Crystal	System	Functional	Remark	E_th (thermochemical, 0 K) [eV]
the gas-phase dissociative electron attachment e⁻ + CH2=CMeCOOMe → CH3C(CH2)C(O)OCH2⁻ + H	parent molecule: methyl methacrylate	PBE0-D3(BJ)//ωB97X-D3(BJ)	not checked against measurements	3.47